DFT results

crystal  symmetry  theory  energy offset ΔE to the next same-spin valence band [eV]
Zn2TcBr8  C2/m  r²SCAN+rVV10  0.01
orthorhombic RbFeCr2O8  Pnma, no. 62  r²SCAN+U  0.00
tetragonal CsFeF4  P4/nmm, no. 129  r²SCAN+U  0.00
tetragonal LaCuTa2O7Cl  P4/mmm, no. 123  r2SCAN  0.69